{"compound": "SrGa2B2O7", "space_group": "Cmcm", "method": "DFT (r2SCAN)", "percent change of axes for 1 percent of volume (a)": 0.28, "percent change of axes for 1 percent of volume (b)": 0.21, "percent change of axes for 1 percent of volume (c)": 0.51}
{"compound": "ZnGa2GeN4", "space_group": "I-42m", "method": "DFT (r2SCAN)", "percent change of axes for 1 percent of volume (a)": 0.34, "percent change of axes for 1 percent of volume (c)": 0.32}
{"compound": "BaSr3Ti4O12", "space_group": "P4/mmm", "method": "DFT (r2SCAN)", "percent change of axes for 1 percent of volume (a)": 0.33, "percent change of axes for 1 percent of volume (c)": 0.34}
{"compound": "Fe5B2", "space_group": "Cmmm", "method": "DFT (r2SCAN)", "percent change of axes for 1 percent of volume (a)": 0.28, "percent change of axes for 1 percent of volume (b)": 0.39, "percent change of axes for 1 percent of volume (c)": 0.33}
{"compound": "sillimanite (Al2SiO5)", "method": "DFT (r2SCAN)", "percent change of axes for 1 percent of volume (a)": 0.48, "percent change of axes for 1 percent of volume (b)": 0.19, "percent change of axes for 1 percent of volume (c)": 0.33}
{"compound": "orthorhombic perovskite calcium zirconate", "method": "DFT (r2SCAN)", "percent change of axes for 1 percent of volume (a)": 0.28, "percent change of axes for 1 percent of volume (b)": 0.36, "percent change of axes for 1 percent of volume (c)": 0.35}
{"compound": "Ti4GaC2", "space_group": "Cmcm", "method": "DFT (r2SCAN)", "percent change of axes for 1 percent of volume (a)": 0.30, "percent change of axes for 1 percent of volume (b)": 0.34, "percent change of axes for 1 percent of volume (c)": 0.36}
{"compound": "413 MAX phase AlTi4N3", "method": "DFT (r2SCAN)", "percent change of axes for 1 percent of volume (a)": 0.32, "percent change of axes for 1 percent of volume (c)": 0.36}
{"compound": "BaNi2Ge", "space_group": "Pmmn", "method": "DFT (r2SCAN)", "percent change of axes for 1 percent of volume (a)": 0.21, "percent change of axes for 1 percent of volume (b)": 0.31, "percent change of axes for 1 percent of volume (c)": 0.48}
{"compound": "CeAu2Al2", "space_group": "P4/nmm", "method": "DFT (r2SCAN)", "percent change of axes for 1 percent of volume (a)": 0.36, "percent change of axes for 1 percent of volume (c)": 0.27}
{"compound": "tetragonal lead titanate", "space_group": "P4mm", "method": "DFT (r2SCAN)", "percent change of axes for 1 percent of volume (a)": -0.12, "percent change of axes for 1 percent of volume (c)": 1.23}
{"compound": "Fe6AlGe", "space_group": "P4/mmm", "method": "DFT (r2SCAN)", "percent change of axes for 1 percent of volume (a)": 0.36, "percent change of axes for 1 percent of volume (c)": 0.28}
{"compound": "Na2Ti3O7 (sodium trititanate)", "space_group": "P21/m", "method": "DFT (r2SCAN)", "percent change of axes for 1 percent of volume (a)": 0.52, "percent change of axes for 1 percent of volume (b)": 0.15, "percent change of axes for 1 percent of volume (c)": 0.33}
{"compound": "Ba2MgB6O12", "space_group": "R-3", "method": "DFT (r2SCAN)", "percent change of axes for 1 percent of volume (a)": 0.19, "percent change of axes for 1 percent of volume (c)": 0.63}
{"compound": "Ti3SiO", "space_group": "Cmcm", "method": "DFT (r2SCAN)", "percent change of axes for 1 percent of volume (a)": 0.44, "percent change of axes for 1 percent of volume (b)": 0.35, "percent change of axes for 1 percent of volume (c)": 0.22}
{"compound": "ErRhSi", "space_group": "Pnma", "method": "DFT (r2SCAN)", "percent change of axes for 1 percent of volume (a)": 0.32, "percent change of axes for 1 percent of volume (b)": 0.27, "percent change of axes for 1 percent of volume (c)": 0.41}
{"compound": "Nb6Zn7", "space_group": "R-3m", "method": "DFT (r2SCAN)", "percent change of axes for 1 percent of volume (a)": 0.34, "percent change of axes for 1 percent of volume (c)": 0.32}
{"compound": "MgZr4N5", "space_group": "I4/m", "method": "DFT (r2SCAN)", "percent change of axes for 1 percent of volume (a)": 0.34, "percent change of axes for 1 percent of volume (c)": 0.32}
{"compound": "Sr5Al9", "space_group": "R-3m", "method": "DFT (r2SCAN)", "percent change of axes for 1 percent of volume (a)": 0.33, "percent change of axes for 1 percent of volume (c)": 0.34}
{"compound": "Ti4TaN4", "space_group": "I4/m", "method": "DFT (r2SCAN)", "percent change of axes for 1 percent of volume (a)": 0.31, "percent change of axes for 1 percent of volume (c)": 0.39}
{"compound": "NiPt3", "space_group": "I4/mmm", "method": "DFT (r2SCAN)", "remark": "In frozen waves, with the same functional and other k-points, the mode nearest to the one at 110 cm⁻¹ lies at 100, so that frequency is doubtful", "percent change of axes for 1 percent of volume (a)": 0.35, "percent change of axes for 1 percent of volume (c)": 0.31}
{"compound": "BaYCuSe3", "space_group": "Cmcm", "method": "r2SCAN+rVV10", "percent change of axes for 1 percent of volume (a)": 0.27, "percent change of axes for 1 percent of volume (b)": 0.42, "percent change of axes for 1 percent of volume (c)": 0.30}
{"compound": "Fe3Pd5", "space_group": "Cmmm", "method": "DFT (r2SCAN)", "percent change of axes for 1 percent of volume (a)": 0.34, "percent change of axes for 1 percent of volume (b)": 0.37, "percent change of axes for 1 percent of volume (c)": 0.30}
{"compound": "calcite-type aluminum orthoborate", "method": "DFT (r2SCAN)", "percent change of axes for 1 percent of volume (a)": 0.26, "percent change of axes for 1 percent of volume (c)": 0.48}
{"compound": "TmCoIn5", "space_group": "P4/mmm", "method": "DFT (r2SCAN)", "percent change of axes for 1 percent of volume (a)": 0.34, "percent change of axes for 1 percent of volume (c)": 0.32}
{"compound": "Ga4GeSb2Te", "space_group": "I-42m", "method": "r2SCAN+rVV10", "percent change of axes for 1 percent of volume (a)": 0.34, "percent change of axes for 1 percent of volume (c)": 0.32}
{"compound": "Ca2RuO4 (dicalcium ruthenate)", "space_group": "Pbca", "method": "DFT (r2SCAN)", "percent change of axes for 1 percent of volume (a)": 0.58, "percent change of axes for 1 percent of volume (b)": 0.21, "percent change of axes for 1 percent of volume (c)": 0.21}
{"compound": "ScFe4Al8", "space_group": "I4/mmm", "method": "DFT (r2SCAN)", "percent change of axes for 1 percent of volume (a)": 0.32, "percent change of axes for 1 percent of volume (c)": 0.35}
{"compound": "Hf6N", "space_group": "P-31m", "method": "DFT (r2SCAN)", "percent change of axes for 1 percent of volume (a)": 0.34, "percent change of axes for 1 percent of volume (c)": 0.31}
{"compound": "Ba4Ir2O9", "space_group": "P-3m1", "method": "DFT (r2SCAN)", "percent change of axes for 1 percent of volume (a)": 0.18, "percent change of axes for 1 percent of volume (c)": 0.64}
{"compound": "In2Te2Se", "space_group": "I41md", "method": "r2SCAN+rVV10", "percent change of axes for 1 percent of volume (a)": 0.24, "percent change of axes for 1 percent of volume (c)": 0.52}
{"compound": "AgZn2GaS4", "space_group": "I-42m", "method": "DFT (r2SCAN)", "percent change of axes for 1 percent of volume (a)": 0.32, "percent change of axes for 1 percent of volume (c)": 0.35}